PBEsol predicts that the (10-10) face of trigonal AlInCu2O4 (P-3m1) (film thickness 8.0 Å) has a mean NN distance of 1.876 angstrom, a z_max − z_min of the slab's atomic positions of 7.657 angstrom and a shortest nearest-neighbor distance of 1.821 angstrom.
PBEsol predicts that the (110) face of bcc W (film thickness 8.9 Å) has a mean NN distance of 2.673 angstrom, a z_max − z_min of the slab's atomic positions of 6.557 angstrom and a shortest nearest-neighbor distance of 2.673 angstrom.
PBE gives a (110)-oriented slab of Nb (~9 Å thick, outermost Nb replaced by W) a mean NN distance of 2.673 angstrom, a thickness between the outermost atoms of 6.609 angstrom and a first-neighbor distance from a substitutional site to the film's host atoms of 2.673 angstrom.
PBEsol gives the (100) face of tetragonal Zn2BVAs4 (I-4) (film thickness 5.3 Å) a mean NN distance of 2.243 angstrom, a z_max − z_min of the slab's atomic positions of 4.330 angstrom and a shortest nearest-neighbor distance of 2.092 angstrom.
PBEsol predicts that the (11-20) face of trigonal Zn2Mg2S3Se (P3m1) (film thickness 9.8 Å) has a mean NN distance of 2.344 angstrom, a z_max − z_min of the slab's atomic positions of 8.390 angstrom and a shortest nearest-neighbor distance of 2.234 angstrom.
PBEsol predicts that the (110) surface of YInN2 (P4/mmm) (4.8 Å film) has a mean NN distance of 2.267 angstrom, a z_max − z_min of the slab's atomic positions of 2.444 angstrom and a shortest nearest-neighbor distance of 2.246 angstrom.
PBE predicts that the (001) surface of reidite (ZrSiO4) (I41/a) (5.3 Å film) has a mean NN distance of 1.741 angstrom, a z_max − z_min of the slab's atomic positions of 4.330 angstrom and a shortest nearest-neighbor distance of 1.668 angstrom.
PBEsol predicts that the (010) face of orthorhombic MoW (Pmm2) (film thickness 20.0 Å) has a mean NN distance of 2.688 angstrom, a z_max − z_min of the slab's atomic positions of 17.67 angstrom and a shortest nearest-neighbor distance of 2.642 angstrom.
PBE gives the (100) face of monoclinic Ti3CN2 (P21/m) (film thickness 10.5 Å) a mean NN distance of 2.019 angstrom, a z_max − z_min of the slab's atomic positions of 9.243 angstrom and a shortest nearest-neighbor distance of 1.914 angstrom.
PBEsol gives the (010) face of orthorhombic NiFe5 (Cmmm) (film thickness 5.9 Å) a mean NN distance of 2.405 angstrom, a z_max − z_min of the slab's atomic positions of 3.986 angstrom and a shortest nearest-neighbor distance of 2.357 angstrom.
LDA predicts that the (11-20) face of rhombohedral Zn5Se4Te (R3m) (film thickness 6.0 Å) has a mean NN distance of 2.392 angstrom, a z_max − z_min of the slab's atomic positions of 4.707 angstrom and a shortest nearest-neighbor distance of 2.353 angstrom.
LDA gives the (110) face of cubic MnCo2Ti (Fm-3m) (film thickness 8.0 Å) a mean NN distance of 2.381 angstrom, a z_max − z_min of the slab's atomic positions of 6.236 angstrom and a shortest nearest-neighbor distance of 2.298 angstrom.
PBEsol predicts that the (110) face of orthorhombic In4Cu (Ccce) (film thickness 10.9 Å) has a mean NN distance of 2.656 angstrom, a z_max − z_min of the slab's atomic positions of 9.800 angstrom and a shortest nearest-neighbor distance of 2.609 angstrom.
PBEsol gives the (100) face of orthorhombic Rb2S3 (Cmc21) (film thickness 3.7 Å) a mean NN distance of 2.489 angstrom, a z_max − z_min of the slab's atomic positions of 3.341 angstrom and a shortest nearest-neighbor distance of 2.071 angstrom.
PBE gives the (11-20) face of rhombohedral InGaAsSb (R3m) (film thickness 4.4 Å) a mean NN distance of 2.562 angstrom, a z_max − z_min of the slab's atomic positions of 3.188 angstrom and a shortest nearest-neighbor distance of 2.441 angstrom.
PBE+D3(BJ) gives a sheet of CeOS (P3m1) (2 layers) a mean NN distance of 2.464 angstrom, a thickness between the outermost atoms of 24.50 angstrom and an average interlayer spacing of 13.54 angstrom.
r2SCAN gives the (010) face of monoclinic In3PAsSb (Cm) (film thickness 4.4 Å) a mean NN distance of 2.569 angstrom, a z_max − z_min of the slab's atomic positions of 3.289 angstrom and a shortest nearest-neighbor distance of 2.491 angstrom.
PBE predicts that the (110) surface of zinc-blende GaN (F-43m) (9.6 Å film) has a mean NN distance of 1.925 angstrom, a z_max − z_min of the slab's atomic positions of 8.114 angstrom and a shortest nearest-neighbor distance of 1.863 angstrom.
PBE predicts that the (110) face of orthorhombic Al2NiPt (Pmmm) (film thickness 8.5 Å) has a mean NN distance of 2.512 angstrom, a z_max − z_min of the slab's atomic positions of 6.498 angstrom and a shortest nearest-neighbor distance of 2.416 angstrom.
PBEsol gives the (100) surface of NbCrN (P4/nmm) (4.5 Å film) (remark: doubtful) a mean NN distance of 1.962 angstrom, a z_max − z_min of the slab's atomic positions of 3.114 angstrom and a shortest nearest-neighbor distance of 1.892 angstrom.
PBE gives the (110) face of bcc In (film thickness 10.7 Å) a mean NN distance of 3.231 angstrom, a z_max − z_min of the slab's atomic positions of 7.885 angstrom and a shortest nearest-neighbor distance of 3.197 angstrom.
PBE gives the (11-20) face of rhombohedral AlScY2N4 (R-3m) (film thickness 8.2 Å) a mean NN distance of 2.127 angstrom, a z_max − z_min of the slab's atomic positions of 6.709 angstrom and a shortest nearest-neighbor distance of 1.926 angstrom.
PBEsol gives the (100) face of tetragonal SnSrP (P4/nmm) (film thickness 4.3 Å) a mean NN distance of 2.589 angstrom, a z_max − z_min of the slab's atomic positions of 2.069 angstrom and a shortest nearest-neighbor distance of 2.438 angstrom.
PBEsol gives the (110) face of tetragonal SnCdS2 (P4/mmm) (film thickness 5.6 Å) a mean NN distance of 2.600 angstrom, a z_max − z_min of the slab's atomic positions of 3.003 angstrom and a shortest nearest-neighbor distance of 2.560 angstrom.
r2SCAN predicts that the (110) face of chalcopyrite-type CuPN2 (film thickness 6.2 Å) has a mean NN distance of 1.696 angstrom, a z_max − z_min of the slab's atomic positions of 5.814 angstrom and a shortest nearest-neighbor distance of 1.552 angstrom.
PBEsol gives the (100) face of tetragonal TiHfO4 (I-4m2) (film thickness 7.8 Å) a mean NN distance of 1.899 angstrom, a z_max − z_min of the slab's atomic positions of 6.600 angstrom and a shortest nearest-neighbor distance of 1.755 angstrom.
PBE predicts that the (100) face of tetragonal Ta2CaO6 (P42/mnm) (film thickness 4.9 Å) has a mean NN distance of 1.923 angstrom, a z_max − z_min of the slab's atomic positions of 4.768 angstrom and a shortest nearest-neighbor distance of 1.822 angstrom.
PBEsol predicts that the (110) face of cubic GaPdLi2 (F-43m) (film thickness 8.5 Å) has a mean NN distance of 2.531 angstrom, a z_max − z_min of the slab's atomic positions of 7.030 angstrom and a shortest nearest-neighbor distance of 2.473 angstrom.
PBEsol predicts that a (110)-oriented slab of LuSe (~10 Å thick, outermost Lu replaced by Pb) has a mean NN distance of 2.785 angstrom, a thickness between the outermost atoms of 9.877 angstrom and a first-neighbor distance from a substitutional site to the film's host atoms of 2.948 angstrom.
PBE gives the (11-20) face of trigonal WTaN2 (P3m1) (film thickness 9.2 Å) a mean NN distance of 2.000 angstrom, a z_max − z_min of the slab's atomic positions of 8.256 angstrom and a shortest nearest-neighbor distance of 1.920 angstrom.
PBE gives the (11-20) face of rhombohedral InScCdO4 (R3m) (film thickness 3.5 Å) a mean NN distance of 2.061 angstrom, a z_max − z_min of the slab's atomic positions of 2.520 angstrom and a shortest nearest-neighbor distance of 1.940 angstrom.
PBEsol predicts that the (110) face of monoclinic Ag2ScLi2 (C2/m) (film thickness 10.4 Å) has a mean NN distance of 2.673 angstrom, a z_max − z_min of the slab's atomic positions of 10.74 angstrom and a shortest nearest-neighbor distance of 2.551 angstrom.